| Crystal | Space group | Functional | Remark | Result | experimental value |
|---|---|---|---|---|---|
| CuMnO2 | C2/m | HSE06 | without scattering by spins | lattice thermal conductivity along a at 300 K by the Boltzmann equation in HSE06 9.78 W/(m K); lattice thermal conductivity along b at 300 K by the Boltzmann equation in HSE06 33.05 W/(m K); lattice thermal conductivity along c at 300 K by the Boltzmann equation in HSE06 30.92 W/(m K); mean lattice thermal conductivity with one isotope of each element at 300 K by the Boltzmann equation in HSE06 25.08 W/(m K); lattice thermal conductivity in its best direction at 300 K by the Boltzmann equation in HSE06 33.05 W/(m K) | - |
| Mg3ZnS4 | P-43m | HSE06 | - | lattice thermal conductivity along a at 300 K by the Boltzmann equation in HSE06 17.82 W/(m K); lattice thermal conductivity along b at 300 K by the Boltzmann equation in HSE06 17.82 W/(m K); lattice thermal conductivity along c at 300 K by the Boltzmann equation in HSE06 17.82 W/(m K); free path beyond which half of the heat is carried at 300 K by the Boltzmann equation in HSE06 73.8 nm; mean lattice thermal conductivity with one isotope of each element at 300 K by the Boltzmann equation in HSE06 18.78 W/(m K); share of the heat-carrying phonons' scattering that is by four-phonon collisions at 300 K by the Boltzmann equation in HSE06 8.9 % | - |
| BaCu$_{2}$O$_{2}$ | I4$_{1}$/amd, #141 | HSE06 | - | lattice thermal conductivity along a at 300 K by the Boltzmann equation in HSE06 2.79 W/(m K); lattice thermal conductivity along b at 300 K by the Boltzmann equation in HSE06 2.79 W/(m K); lattice thermal conductivity along c at 300 K by the Boltzmann equation in HSE06 1.81 W/(m K); free path beyond which half of the heat is carried at 300 K by the Boltzmann equation in HSE06 9.0 nm; mean lattice thermal conductivity with one isotope of each element at 300 K by the Boltzmann equation in HSE06 2.49 W/(m K); share of the heat-carrying phonons' scattering that is by four-phonon collisions at 300 K by the Boltzmann equation in HSE06 18.6 % | - |
| zircon (ZrSiO$_{4}$) | - | HSE06 | - | lattice thermal conductivity along a at 300 K by the Boltzmann equation in HSE06 19.43 W/(m K); lattice thermal conductivity along b at 300 K by the Boltzmann equation in HSE06 19.43 W/(m K); lattice thermal conductivity along c at 300 K by the Boltzmann equation in HSE06 23.66 W/(m K); free path beyond which half of the heat is carried at 300 K by the Boltzmann equation in HSE06 49.0 nm; mean lattice thermal conductivity with one isotope of each element at 300 K by the Boltzmann equation in HSE06 21.24 W/(m K); share of the heat-carrying phonons' scattering that is by four-phonon collisions at 300 K by the Boltzmann equation in HSE06 3.8 % | thermal conductivity = 0.0401 W/(cm K) (zircon, single crystal, in the basal plane, 318.7 K, natural crystal with some impurity), thermal conductivity = 4.05 W/(m K) (zircon, single crystal, along c, 311 K, natural mineral, high vacuum apparatus) |